First-principles data

Within r2SCAN molecular dynamics, the recoil ejection of OH from the surface of initially bare amorphous HfO2 surface modified by 0.8 added HBr per nm² (8.44 eV of recoil energy imparted along the outward normal to the entire OH moiety, attached via 2 O–Hf bonds with its O lying 1.17 Å beneath the topmost atom, 1.19 nm² simulation cell, 0 K, single run) (remark: a learned potential made the glass) is found to have an atomic-sphere magnetic moment of the OH group at t = 62.64 fs of 0.49 Bohr magnetons and an atomic-sphere magnetic moment of the OH group at t = 79.29 fs of 0.50 Bohr magnetons.